Calculated properties

InGaZnO4 in a low-density amorphous state at 4.75 g/cm³, O atom (neighbours Zn at 1.90 Å (which has 4 O), In at 2.03 Å (4 O), In at 2.05 Å (5 O); 2.44 Å from the defect) at an O vacancy (charge +1; the missing O was bonded to 3 In; nearest metals In at 2.2 Å, In at 2.3 Å, In at 3.0 Å, Zn at 3.2 Å and In at 3.7 Å) by r²SCAN (remark: not checked against measurements; a learned potential made the glass; this form is never the stable one in HSE06) => A_iso(¹⁷O) -77.6 MHz, principal value of A(¹⁷O) with the smallest magnitude -69.3 MHz, ¹⁷O hyperfine principal value (intermediate in magnitude) -70.3 MHz, principal ¹⁷O hyperfine coupling constant of largest magnitude -93.2 MHz
In-Ga-Zn oxide (amorphous, 1:1:2 metal atomic ratio), O atom (neighbours Zn at 1.85 Å (which has 3 O), Ga at 1.88 Å (4 O), In at 2.27 Å (6 O); 3.18 Å from the defect) at an O vacancy (charge +1; the missing O was bonded to 1 In, 1 Ga and 2 Zn; nearest metals In at 1.6 Å, Zn at 2.3 Å, Zn at 2.5 Å, Ga at 2.7 Å and Zn at 3.5 Å) by HSE06 on r2SCAN geometries (remark: not checked against measurements; a learned potential made the glass; this form is never the stable one in HSE06) => A_iso(¹⁷O) -14.4 MHz, principal value of A(¹⁷O) with the smallest magnitude -0.7 MHz, ¹⁷O hyperfine principal value (intermediate in magnitude) -0.8 MHz, principal ¹⁷O hyperfine coupling constant of largest magnitude -41.6 MHz
amorphous Ga-Zn oxide (Ga:Zn = 1:5), O atom (neighbours Ga at 1.82 Å (which has 4 O), Ga at 1.89 Å (3 O), Zn at 2.22 Å (4 O), Zn at 2.35 Å (4 O); 3.77 Å from the defect) at an O vacancy holding one H (charge 0; as H on metal; the missing O was bonded to 2 Ga and 1 Zn; nearest metals Ga at 1.9 Å, Ga at 2.0 Å, Ga at 2.5 Å, Zn at 2.5 Å and Zn at 3.1 Å) by HSE06 on r2SCAN geometries (remark: not checked against measurements; a learned potential made the glass; this form is never the stable one in HSE06) => A_iso(¹⁷O) -19.9 MHz, principal value of A(¹⁷O) with the smallest magnitude -7.2 MHz, ¹⁷O hyperfine principal value (intermediate in magnitude) -7.4 MHz, principal ¹⁷O hyperfine coupling constant of largest magnitude -45.2 MHz
Ga2O3 in the amorphous phase, O atom (neighbours Ga at 1.82 Å (which has 3 O), Ga at 1.88 Å (4 O), Ga at 2.09 Å (6 O); 3.05 Å from the defect) at interstitial H (charge 0; as a hydroxyl; nearest metals Ga at 2.1 Å, Ga at 2.4 Å, Ga at 2.6 Å, Ga at 2.9 Å and Ga at 3.4 Å) by HSE06 on r2SCAN geometries (remark: not checked against measurements; a learned potential made the glass; this form is never the stable one in HSE06) => A_iso(¹⁷O) -66.0 MHz, principal value of A(¹⁷O) with the smallest magnitude -50.0 MHz, ¹⁷O hyperfine principal value (intermediate in magnitude) -51.0 MHz, principal ¹⁷O hyperfine coupling constant of largest magnitude -97.0 MHz